Crystal & Symmetry & System & Functional & Remark & Result \\
\hline
GaSb & F$\bar{4}$3m, #216 & cleavage on the (110) plane, cleaved between atomic layers 2.17 Å apart, each surface terminated by both Ga and Sb & r2SCAN+rVV10 on r2SCAN geometries & not checked against measurements & relaxed work of separation (both faces together, in the 1×1 cell) 1.364 J/m²; rigid work of separation (both faces together, unrelaxed) 2.21 J/m²; peak traction (in rigid separation, estimated at r2SCAN's peak opening) 13.0 GPa \\
tetragonal (P42/nmc) Hf0.5Zr0.5O2 with Ti on 37.5% of the cation sites & - & stress-free, one quasi-random Ti12Hf10Zr10O64 cell & r2SCAN & not checked against measurements; the tetragonal cell is distorted, and is tetragonal only on average & calculated band gap (counting any defect levels) 3.33 eV \\
an isolated pair of neutral Ge and La atoms & - & lowest electronic state found, the interaction energy over the bare nuclei's repulsion & scalar-relativistic r2SCAN & not checked against measurements; r2SCAN's free La atom has a configuration that isn't the lowest in CCSD(T) & screening function (1.6 Å apart) 0.000997; screening function (1.8 Å apart) 0.000377; screening function (2 Å apart) 2.11e-05; screening function (2.2 Å apart) -0.000166; screening function (2.4 Å apart) -0.000249 \\
amorphous gallium zinc oxide (Ga:Zn = 1:1 in atomic ratio) with interstitial oxygen & - & at a site where it rests at charge 0 as a peroxide ion, with O bonded to Ga at 1.98 Å, Zn at 2.15 Å, and O bonded to Ga at 1.92 Å, Zn at 1.98 Å, Zn at 2.15 Å, Fermi level at the conduction band minimum, against ½O2 & HISS & a learned potential made the glass; not checked against measurements, and a related check on crystals missed; one site in one model & formation energy (charge 0) 1.08 eV; formation energy (charge -2) -2.40 eV \\
bare Ru(0001) & - & reaction HfCp(NMe2)3 → C11H22HfN3* + H* (by C-H scission; HfCp(NMe2)3 = (cyclopentadienyl)tris(dimethylamido)hafnium) at a full inhibitor layer of benzaldehyde (bound by benzaldehyde → C7H5O* + ½ H2; 2.5 per nm²), less one molecule per cell,, 1.57 nm² cell & r2SCAN+rVV10 & not checked against measurements; an unconfirmed saddle & transition-state energy (relative to the separated reactants) -0.51 eV; activation barrier (from the adsorbed state) 0.69 eV; shift of the transition-state energy by the inhibitor (inhibited less uninhibited surface, each at its best site) 2.55 eV \\
interstitial H near the interface of amorphous HfO2 on amorphous InGaZnO4 & - & 0.3 Å into the amorphous HfO2 from interface 1, bonded to 1 O at charge +1, bonded to 1 In + 1 Zn at charge -1 & HSE06 & one site in one model; shallow levels aren't counted & stable charge across the gap of amorphous InGaZnO4 1 e \\
amorphous 1:1:4 indium-gallium-zinc oxide & - & O atom (bonded to 1 In and 3 Zn at 1.99 to 2.37 Å), no defects, quench #4 & r2SCAN with semicore states & such values missed their lab check; a learned potential made the glass & quadrupole coupling C_Q of ¹⁷O -2.84 MHz \\
bare Mo(110) & - & reaction H2O → OH* + H* (dissociative adsorption), 1.12 nm² cell & r2SCAN+rVV10 & - & zero-point correction to the activation barrier (from the adsorbed state) -0.19 eV; zero-point correction to the transition-state energy (relative to the separated reactants) -0.11 eV; zero-point correction to the adsorption energy before reaction 0.08 eV; zero-point correction to the reaction energy (from the separated reactants to the product) -0.04 eV \\
isolated Pd⁰–Hg⁰ atom pair & - & lowest state identified, negative values mean the mercury end is negative & scalar-relativistic r2SCAN & - & dipole moment (0.9 Å apart) 1.37 D; dipole moment (1 Å apart) -0.83 D; dipole moment (1.1 Å apart) -0.99 D; dipole moment (1.2 Å apart) -0.80 D; dipole moment (1.3 Å apart) 1.03 D; dipole moment (1.4 Å apart) 0.91 D \\
tetragonal MoB & - & at the r2SCAN equilibrium geometry & r2SCAN + Boltzmann transport with a constant mean free path & this method missed its lab check & apparent carrier density from the size of the mean Hall coefficient at 295 K 5.43 ×10²² cm⁻³; Hall mobility at 295 K per nm of mean free path 1.11 cm²/(V s) \\
aqueous conversion of [Ti(C5H7O2)(OH)3(H2O)] (distorted octahedral, singlet, ligand bound by 2 carbonyl O) to [TiO(C5H7O2)(OH)(H2O)] (square pyramidal, singlet, ligand bound by 2 carbonyl O) & - & balanced by liquid water; ligand, in any protonation state: acetylacetonate & LC-ωPBE-D3(BJ)/SMD//B3LYP-D4 with no outer waters & not checked against measurements & standard Gibbs energy change at 25 °C 2.3 kJ/mol \\
V_O defect in amorphous In-Zn oxide, In/Zn = 1/3 & - & sample #1 (153 atoms), Fermi level at the CBM, relative to ½O$_2$ & DD-PBE0 & a learned potential made the glass; not checked against measurements & formation energy at the most stable site (charge +2) 2.68 eV; formation energy at the most stable site (charge 0) 2.48 eV \\
zinc blende Al$_{0.67}$Sc$_{0.33}$N co-doped with 8.33% Mg and 8.33% Ti on the cation sites & - & 0 GPa, Al$_{24}$Sc$_{16}$Ti$_4$Mg$_4$N$_{48}$ quasirandom supercell, single configuration & r2SCAN & not checked against measurements & energy relative to the wurtzite phase 118.6 meV per formula unit \\
bare copper(111) & - & reaction Hf(NMe2)4 → Hf(NMe2)3* + NMe2* (Hf(NMe2)4 = tetrakis(dimethylamido)hafnium) at a full inhibitor layer of hexafluoroacetylacetone (enol) (bound by Hhfac → C5HO2F6* + ½ H2; 2.7 per nm²), less one molecule per cell,, 10 Pa gas pressure, 1.48 nm² cell & transition-state theory on rev-vdW-DF2//r2SCAN+rVV10 & not checked against measurements; the inhibitors move aside, over an unknown barrier; the product can fall back, so it assumes a further step that takes 1 s; with estimated vibrations & log10 of the net rate per site in s⁻¹, ignoring competing reactions (150 °C) -27.9; log10 of the net rate per site in s⁻¹, ignoring competing reactions (250 °C) -26.1; log10 of the net rate per site in s⁻¹, ignoring competing reactions (350 °C) -24.9 \\
wurtzite AlN & P63mc & Cd on Al's site, net spin 2 μB at charge +1 and 1 μB at charge 0 & DD-r2SCAN & from an extrapolated curve; such barriers missed their lab check, and real ones can be far lower & classical capture barrier from the configuration-coordinate curves (hole capture at charge 0) 0.04 eV \\
electron-impact fragmentation of RuO$_2$Br$_2$ gas into the cation RuO$_2$Br⁺ and the atomic anion Br⁻ & - & - & PBE0-D3(BJ)//ωB97X-D3(BJ) & not checked against measurements; a ground state's spin is unsure & thermochemical threshold energy at 0 K 8.89 eV \\
amorphous gallium-zinc oxide (2:1 Ga:Zn) & - & O atom (bonded to 3 Ga; 2.88 Å from the defect) at an O vacancy holding one H (charge +1; as H on metal; the missing O was bonded to 3 Ga; nearest metals Ga at 1.8 Å, Ga at 2.0 Å, Ga at 2.3 Å, Ga at 3.3 Å and Zn at 3.4 Å) & r2SCAN & not checked against measurements; a learned potential made the glass; without the cell's charged background, about 0.2 eV higher per unit of positive charge; with the core hole its sign may differ & initial-state O 1s binding-energy shift (relative to its element's mean in the defect-free film) 1.14 eV; initial-state O 1s binding-energy shift (relative to the same atom without the defect) 0.21 eV \\
W & Im$\bar{3}$m, #229 & substitutional S atom (S$_\text{W}$) & r2SCAN + defect scattering theory & spin-orbit coupling would change it & residual resistivity in the dilute limit 10.6 μΩ cm per at.% \\
Si(111):H with one H per top Si & - & etch step (*Si)SiHF2 + HF(g) → *SiH + SiHF3(g) (HF breaking the last Si-Si back bond), 1.15 nm² supercell & HSE06-D3(BJ)//r2SCAN+rVV10 & not checked against measurements & adsorption energy before reaction (negative if bound) -0.25 eV; reaction energy (from the separated reactants to the separated products) -1.17 eV; reaction energy (from the separated reactants to the adsorbed products, before desorption) -1.36 eV; desorption energy of the gaseous product 0.19 eV \\
WF$_6$ adsorbed on bare α-quartz SiO$_2$(0001) with siloxane-bridge termination & - & undissociated, 0.70 molecules/nm² & RPBE-D3//r2SCAN+rVV10 & not checked against measurements & adsorption energy (negative if bound) -0.28 eV \\
tBuCOOH adsorbed on hydroxylated monoclinic ZrO2(-111), with 4.5 bridging OH per nm² & - & undissociated, 0.75 molecules/nm² & r2SCAN+rVV10 & at best metastable, as a reacted form is lower in r2SCAN+rVV10 & shortest bond from adsorbate O to surface Zr 2.27 Å; shortest hydrogen bond (O-H···O, from the adsorbate's H to the acceptor) 1.53 Å; largest change in O-H bond length on adsorption 0.067 Å; largest change in C-O bond length on adsorption -0.056 Å; largest change in C-C bond length on adsorption 0.011 Å \\
CHCHCHCHCH* → CHCHCH* + C$_2$H$_2$* on Si-terminated CoSi$_2$(111) & - & - & harmonic transition-state theory on optB88-vdW//rev-vdW-DF2 & the same calculation in rev-vdW-DF2 missed its lab check on barriers & log10 of the forward rate constant in s⁻¹ (200 °C) 3.5; log10 of the forward rate constant in s⁻¹ (300 °C) 5.2; log10 of the forward rate constant in s⁻¹ (400 °C) 6.3; log10 of the backward rate constant in s⁻¹ (300 °C, per site at unit coverages) 3.6 \\
wurtzite GaN with 8.33% Sr and 8.33% Ti on the cation sublattice & - & fully relaxed, one Ga$_{40}$Sr$_4$Ti$_4$N$_{48}$ SQS, uniform switching through the layered hexagonal (P6_3/mmc) structure & HSE06 on r2SCAN+rVV10 geometries & - & calculated band gap (at the transition state) 2.39 eV \\
perovskite BaTiO$_3$:Ca (6 Ca_Ba per 8 f.u.) & - & one stress-free SQS supercell, P42mc symmetry, a$_{pc}$ ≤ b$_{pc}$ ≤ c$_{pc}$ & LDA & not checked against measurements & lattice constant a 3.815 Å; lattice constant b 3.815 Å; lattice constant c 3.849 Å; volume per formula unit 56.01 Å³ \\
gaseous Ti(OH)3⁺ & - & singlet, cation of: trihydroxotitanium & ωB97X-D3(BJ) & - & Hirshfeld charge on the Ti atom 1.08 e; Hirshfeld charge on each hydroxo ligand -0.03 e \\
(111)-oriented bixbyite In$_2$O$_3$ with a clean surface & - & reaction In(dmae)2* + Hdmae(g) → In(dmae)3* + H* (on O) (dmae = 2-dimethylaminoethoxide) at a top In atom (originally bonded to 5 O), 1.78 nm² supercell & ωB97M-V//r2SCAN+rVV10 & not checked against measurements; a state may be metastable; crowded by its periodic images; the last uptake includes an O atom's return to its site & reaction energy of the ligand's uptake -0.89 eV \\
gaseous HfOI & - & name: iodooxohafnium & binary-encounter-Bethe (BEB) theory on Hartree-Fock orbitals with an ωB97M-V threshold & not checked against measurements; Hartree-Fock's electronic state may differ from DFT's & total electron-impact ionization cross section at 50 eV 10.9 Å²; total electron-impact ionization cross section at 70 eV 11.0 Å²; total electron-impact ionization cross section at 100 eV 10.3 Å²; total electron-impact ionization cross section at 200 eV 7.87 Å²; total electron-impact ionization cross section at 500 eV 4.53 Å²; total electron-impact ionization cross section at 1000 eV 2.72 Å² \\
cubic Y2O3 & Ia-3 & interstitial K & r2SCAN & a lower state may be missing & unpaired electrons (charge +1) 0.0; unpaired electrons (charge 0) 1 \\
2H-WSe$_2$ & - & H-vacancy pair (H$_\text{i}$–V$_\text{Se}$), 2H polytype, at the measured lattice, charge +1, atom: W with 1 H at 2.05 Å and 5 Se at 2.51 to 2.53 Å, 2.0 Å from the defect & r2SCAN ΔSCF & such values missed their lab check, which had only other elements & initial-state part of the W 4f shift (relative to the perfect crystal) 0.63 eV \\
reaction Nb(CH3)3Cl2(g) + 7 SiH4(g) → NbSi2(s) + 3 SiH3CH3(g) + 2 SiH3Cl(g) + 13/2 H2(g) & - & - & ωB97M-V with measured sublimation enthalpies and rev-vdW-DF2's formation energy of the solid & this method missed its lab check & reaction enthalpy at 298 K -4.92 eV \\
gas-phase TS connecting the reactants CH$_3$C(O)OH and cyclo[OSiH$_2$OSiH$_2$] with the product CH$_3$C(O)OSiH$_2$OSiH$_2$OH & - & singlet path; second reactant: a molecular model of a siloxane ring of two Si; surface modeled: silica & ωB97X-D3(BJ) & - & magnitude of the imaginary frequency 187 cm-1; total Hirshfeld charge on the first reactant's atoms 0.04 e \\
ZnO & P6$_3$mc, #186 & Ag on Zn's site at the I2 stacking fault on (0001), net charge -1 e & HSE06 on r2SCAN geometries & not checked against measurements & segregation energy (on the site nearest the fault plane, negative if bound, from the side of the polar fault on which the guest's energy is lower) -0.021 eV; segregation energy (on the lowest site near the fault, negative if bound, from the side of the polar fault on which the guest's energy is lower) -0.029 eV \\